Simulation summary

(101) surface of α-cristobalite SiO2 with a single-silanol density of 4.9 nm⁻², surface O atom (bonded to Si, and to Hf of the adsorbate; 0.3 Å below the adsorbate-free surface's top heavy atom) beside the adsorbed product of the step O-Hf(NEtMe)3* + iPrOH → O-Hf(NEtMe)2(OiPr)* + HNEtMe (earlier: Hf(NEtMe)4 binds at O-H and loses NEtMe as HNEtMe), coverage 0.61 per nm² by r2SCAN ΔSCF on r2SCAN+rVV10 geometries (remark: its lab check passed, but had no case like this; the product may have lower forms) -> O 1s binding energy (referenced to the vacuum level of the adsorbate-free surface, calibrated to one measured line) 536.37 eV, EB(O 1s) − EB(substrate O 1s) -1.60 eV, O 1s initial-state shift vs. the substrate line -0.93 eV, ΔBE_final(O 1s) vs. substrate peak -0.67 eV